First-principles data

MoMn3Se4 (P-43m), on the lattice of MoMn3Te4 by PBEsol (remark: doubtful) -> total magnetic moment per atom 1.37 Bohr magnetons per atom
Nb5Ni2 (I4/mmm) by PBEsol (remark: without LO-TO splitting) -> highest optical phonon frequency at Γ 250 cm-1
C4Se6 (P2_1/c) by r2SCAN+D3(BJ) (remark: doubtful: it relaxed to a cell whose proportions differ from the given one's by over 8%) -> formation energy per atom 0.54 eV per atom
Ta2MoCo8Ni (P3m1) by r²SCAN -> volume per atom 12.3 Å^3/atom
La4GeTeSe2 (I4/mmm) by SevenNet-0 (machine-learned potential) -> formation energy per atom -1.63 eV per atom
Sr2LuInTe4 (P2/m) by r²SCAN -> Voigt–Reuss–Hill shear modulus 22.35 GPa, VRH-averaged elastic modulus E 55.69 GPa, Poisson's ratio νH in the Hill approximation 0.245, longitudinal wave velocity of the polycrystalline aggregate 3.382 km s⁻¹, polycrystalline shear wave velocity 1.964 km s⁻¹, θD from elastic constants 198.5 K
C10H6O6 (C2/c), external pressure of 1 GPa by r2SCAN+D3(BJ) (remark: without LO-TO splitting) -> highest optical phonon frequency at Γ 3312 cm-1
CsMgF3 (Pm-3m), P4/mbm starting geometry by r²SCAN -> ΔE (vs. Pm-3m phase) 0.00 meV/atom
Na2La2SbCl5 (I4/mmm) by r2SCAN+rVV10 -> theoretical minimum direct band gap 0.265 eV
Mo3Te4 (R-3) by HSE06 -> formation energy per atom -0.31 eV per atom
AlAuB4 (P6/mmm), at 6 GPa by WC+SOC -> DOS near EF (about ±0.2 eV) 0.136 states/eV per atom
vacancy-ordered double perovskite Rb2SeBr6 (Fm-3m) by SCAN -> volume per atom 32.7 Å^3/atom